Calculated properties

| crystal | space group | system | theory | remark | result |
|---|---|---|---|---|---|
| Ti3Bi | I4/mcm | (100) surface plane, thickness t = 10.7 Å | LDA | - | density of states within about 0.2 eV of the Fermi level 1.331 states/eV per atom |
| Ti3HfCN3 | Amm2 | - | HSEsol | - | density of states within about 0.4 eV of the Fermi level 0.286 states/eV per atom |
| Sb5Se5S2 | C2/m | (100) surface, 6.6 Å film | LDA | doubtful | density of states within about 0.2 eV of the Fermi level 0.257 states/eV per atom |
| Co2NiAl3 | Cmmm | - | PBEsol | - | longitudinal speed of sound in a polycrystal 6.784 km/s; transverse speed of sound in a polycrystal 3.599 km/s; elastic Debye temperature 531.4 K |
| LuScO3 | Pnma | (100) surface plane, thickness t = 8.4 Å | r2SCAN+rVV10 | - | ionization energy 6.08 eV |
| HfPdCu | P4/nmm | Ag substituting for Pd, 1 in 8 | r2SCAN+rVV10 | - | density of states within about 0.4 eV of the Fermi level 0.297 states/eV per atom |
| TiTaGe | I4/mmm | - | PET-OMat-S (machine-learned potential) | - | elastic constant C44 29.21 GPa; Poisson's ratio (Hill average) 0.390 |
| Ti4InGeC2 | P-6m2 | V_In^{×}, pure-element reservoirs, 32-atom supercell | SevenNet-l3i5 (machine-learned potential) | - | formation energy 1.71 eV |